First-principles data

Compound  Space group  System  Theory  Remark  E_f [eV]
hexagonal Mg2 Ni3 Sc3  P6_3/mcm  neutral antisite Sc on the Mg sublattice, 32-atom cell, μ_i = μ_i(pure element)  vdW-DF3-opt1  doubtful: it includes the strain energy of another functional's geometry  -0.24